According to r²SCAN on r²SCAN+rVV10 geometries, a C atom (bonded to 3 H and Al, and to Al of the surface) of intact adsorbed AlMe3 on clean amorphous Al2O3 surface (adsorbed at a surface density of 0.90 × 10¹⁴ per cm²) (remark: one small patch, and a learned potential made the glass; at best metastable, as a reacted form is lower) has a net Bader charge of the carbon atom in the ground state of -0.87 e, a C Bader charge (core-hole state, incl. hole charge) of -1.43 e and a change in adsorbate Bader electron population from the ground state to the core-hole state (overestimates electron transfer) of 0.13.